silicon- and carbon-doped cubic rocksalt Al<sub>0.67</sub>Sc<sub>0.33</sub>N (8.33% of cation sites and 8.33% of anion sites, respectively), stress-free, one quasi-random Al28Sc16Si4C4N44 cell by r²SCAN+rVV10 (remark: this method missed its lab check) -> energy relative to the wurtzite phase 198.8 meV per formula unit
zinc blende GaN with Be on 4.17% of the cation sites and Sn on 4.17% of the cation sites, stress-free, one quasi-random Ga44Be2Sn2N48 cell by DFT-LDA (remark: not checked against measurements) -> energy relative to the wurtzite phase 18.0 meV per formula unit
cubic rocksalt (B1) ZnO with lithium and gallium substituting 16.7% and 16.7% of the cations, respectively, stress-free, one quasi-random Zn32Li8Ga8O48 cell by DFT (PBEsol) (remark: the same calculation in r2SCAN+rVV10 missed its lab check) -> energy relative to the wurtzite phase 100.1 meV per formula unit
(Ti, C)-codoped zb-Al<sub>0.67</sub>Sc<sub>0.33</sub>N (Ti on 8.33% of cation sites, C on 8.33% of anion sites), stress-free, one quasi-random Al28Sc16Ti4C4N44 cell by DFT (PBEsol) (remark: not checked against measurements) -> energy relative to the wurtzite phase 126.6 meV per formula unit
Li+P co-substituted GaN in the zinc blende structure (cation site fractions: Li 8.33%, P 8.33%), stress-free, one quasi-random Ga40Li4P4N48 cell by r2SCAN meta-GGA (remark: not checked against measurements) -> energy relative to the wurtzite phase -60.3 meV per formula unit
B3 (zinc blende) Al<sub>0.75</sub>Sc<sub>0.25</sub>N with 4.17% of the anion sites substituted by P, stress-free, one quasi-random Al36Sc12P2N46 cell by DFT-LDA (remark: not checked against measurements) -> energy relative to the wurtzite phase 100.9 meV per formula unit
layered hexagonal (held flat) Al0.67Sc0.33N with C on 4.17% of the anion sites and O on 4.17% of the anion sites, stress-free, one quasi-random Al32Sc16C2N44O2 cell by DFT-LDA (remark: not checked against measurements) -> energy relative to the wurtzite phase 45.6 meV per formula unit
Sr+Si co-substituted AlN in the zinc blende structure (cation site fractions: Sr 12.5%, Si 12.5%), stress-free, one quasi-random Al36Sr6Si6N48 cell by DFT (PBEsol) (remark: not checked against measurements) -> energy relative to the wurtzite phase 27.0 meV per formula unit
layer-ordered Y-substituted AlN (layered hexagonal, no buckling allowed, 25 cation% Y in total, all in alternate basal planes), stress-free, Al36Y12N48 cell by r2SCAN meta-GGA (remark: not checked against measurements) -> energy relative to the wurtzite phase 206.3 meV per formula unit
zirconium-doped zinc blende ZnO, 2.08% of cation sites, with vacancy compensation on 2.08% of cation sites, stress-free, one quasi-random Zn46ZrO48 cell by r²SCAN+rVV10 (remark: not checked against measurements) -> energy relative to the wurtzite phase 25.3 meV per formula unit
cubic rocksalt (B1) AlN with strontium and silicon substituting 4.17% and 4.17% of the cations, respectively, stress-free, one quasi-random Al44Sr2Si2N48 cell by r2SCAN meta-GGA (remark: the same calculation in r2SCAN+rVV10 missed its lab check) -> energy relative to the wurtzite phase 463.3 meV per formula unit
tin-doped zinc blende ZnO, 4.17% of cation sites, with vacancy compensation on 4.17% of cation sites, stress-free, one quasi-random Zn44Sn2O48 cell by r²SCAN+rVV10 (remark: not checked against measurements) -> energy relative to the wurtzite phase 26.7 meV per formula unit
(Ti, C)-codoped zb-AlN (Ti on 2.08% of cation sites, C on 2.08% of anion sites), stress-free, one quasi-random Al47TiCN47 cell by r2SCAN meta-GGA (remark: not checked against measurements) -> energy relative to the wurtzite phase 50.0 meV per formula unit
layered hexagonal (held flat) AlN with Mg on 25% of the cation sites and Hf on 25% of the cation sites, with the dopants filling adjacent basal planes in turn, stress-free, Al24Mg12Hf12N48 cell by r²SCAN+rVV10 (remark: not checked against measurements) -> energy relative to the wurtzite phase 11.3 meV per formula unit
rock salt Al0.75Sc0.25N with Mg on 4.17% of the cation sites and Si on 4.17% of the cation sites, stress-free, one quasi-random Al32Sc12Si2Mg2N48 cell by r2SCAN meta-GGA (remark: the same calculation in r2SCAN+rVV10 missed its lab check) -> energy relative to the wurtzite phase 216.7 meV per formula unit
cubic rocksalt (B1) GaN with lithium and tantalum substituting 4.17% and 4.17% of the cations, respectively, stress-free, one quasi-random Ga44Li2Ta2N48 cell by DFT-LDA (remark: the same calculation in r2SCAN+rVV10 missed its lab check) -> energy relative to the wurtzite phase 717.9 meV per formula unit
rock salt Zn0.67Mg0.33O with Si on 2.08% of the cation sites and compensating vacancies on 2.08% of the cation sites, stress-free, one quasi-random Zn30Mg16SiO48 cell by r²SCAN+rVV10 (remark: this method missed its lab check) -> energy relative to the wurtzite phase -9.9 meV per formula unit
GaN with dual cation substitution by Mg (8.33%) and Ta (4.17%) in the layered-hexagonal (h-BN-type) phase, layers held planar, stress-free, one quasi-random Ga42Mg4Ta2N48 cell by r2SCAN meta-GGA (remark: not checked against measurements) -> energy relative to the wurtzite phase 398.4 meV per formula unit
cubic rocksalt (B1) Al<sub>0.67</sub>Sc<sub>0.33</sub>N with calcium and silicon substituting 2.08% and 2.08% of the cations, respectively, stress-free, one quasi-random Al30Sc16SiCaN48 cell by HSE06 on r²SCAN+rVV10 geometries (remark: the same calculation in r2SCAN+rVV10 missed its lab check) -> energy relative to the wurtzite phase 135.9 meV per formula unit
layered hexagonal (held flat) GaN with Li on 4.17% of the cation sites and Si on 8.33% of the cation sites, stress-free, one quasi-random Ga42Si4Li2N48 cell by DFT (PBEsol) (remark: not checked against measurements) -> energy relative to the wurtzite phase 440.1 meV per formula unit
Li+Ta co-substituted GaN in the zinc blende structure (cation site fractions: Li 8.33%, Ta 8.33%), stress-free, one quasi-random Ga40Li4Ta4N48 cell by HSE06 on r²SCAN+rVV10 geometries (remark: not checked against measurements) -> energy relative to the wurtzite phase -14.2 meV per formula unit
halite-type ZnO with manganese replacing 4.17% of the host cations, stress-free, one quasi-random Zn46Mn2O48 cell by DFT-LDA (remark: the same calculation in r2SCAN+rVV10 missed its lab check) -> energy relative to the wurtzite phase 208.4 meV per formula unit
cubic rocksalt (B1) AlN with magnesium and germanium substituting 25% and 25% of the cations, respectively, stress-free, one quasi-random Al24Mg12Ge12N48 cell by r²SCAN+rVV10 (remark: this method missed its lab check) -> energy relative to the wurtzite phase 334.6 meV per formula unit
zinc blende GaN with Be on 25% of the cation sites and Si on 25% of the cation sites, stress-free, one quasi-random Ga24Be12Si12N48 cell by HSE06 on r²SCAN+rVV10 geometries (remark: not checked against measurements) -> energy relative to the wurtzite phase -11.1 meV per formula unit